Simulation summary

With r²SCAN+U, we obtain for FeCrTeO6 (P42nm) a Fe-projected mean phonon frequency of 252 cm-1, a Cr-projected mean phonon frequency of 314 cm-1, a Te-projected mean phonon frequency of 258 cm-1 and an O-projected mean phonon frequency of 481 cm-1.
Calculations on delafossite silver nickelate (R-3m) with r²SCAN+U yield a pressure coefficient dω/dp of the highest optical phonon of 5.6 cm-1/GPa, a Gruneisen parameter of the highest phonon mode of 1.40, a lowest mode Grüneisen constant from 50 cm-1 upwards of -0.5 and a K_0 of 147 GPa.